Calculated properties

r2SCAN predicts that YNbN<sub>2</sub>O [Pmc2<sub>1</sub>] has an atomic volume of 13.0 Å³/atom.
PET-OMat-S (machine-learned potential) gives the barium lanthanum antimonide BaLaSb [I4/mmm] an arithmetic mean of the Voigt and Reuss shear moduli of 15.53 GPa, a Young's modulus E in the Hill approximation of 39.62 GPa, a Poisson's ratio (Voigt–Reuss–Hill average) of 0.276, a longitudinal sound velocity v<sub>l</sub> (polycrystalline) of 2.976 km/s, a polycrystalline transverse sound velocity of 1.655 km/s and a Debye temperature from elastic constants of 162.0 K.
PBEsol predicts that an Y-on-Sr substitution (YSr) in ordered Ba<sub>0.5</sub>Sr<sub>0.5</sub>AgTeF [P4mm] (1 out of 4) has an energy of substitution of 1.73 eV.
r2SCAN predicts that intermetallic Nb<sub>5</sub>Ru<sub>6</sub>Pd [Immm] has an E<sub>form</sub> of -0.28 eV/atom.
r²SCAN+rVV10 predicts that Ge<sub>3</sub>S<sub>2</sub>I<sub>2</sub> [C2/m] has an average interlayer spacing of 7.780 Å.
DD-r²SCANH predicts that a Te-on-Ta substitution (TeTa) in orthorhombic lanthanum orthotantalate (1 out of 4) has a calculated largest eigenvalue gap in the neighborhood of the Fermi level of 2.046 eV, a calculated occupied-unoccupied gap of 1.902 eV, a net spin magnetic moment per cell of 1 μ_B and a maximum spin magnetic moment on a single atom of 0.190 μ_B.
r2SCAN gives a neutral missing Au atom (VAu) (next to 1 Au, 1 Cu and 6 Sn) in intermetallic CoAu<sub>2</sub>CuSn<sub>4</sub> [P3m1] (32-atom supercell) a mean density of states in a window of roughly ±0.4 eV centred on E<sub>F</sub> of 0.489 states/eV per atom.
PBEsol predicts that the (110) surface of CaY2Au2CuIn3 [Amm2] (3.6 Å film) has a mean density of states in a window of roughly ±0.2 eV centred on E<sub>F</sub> of 0.790 states/eV per atom.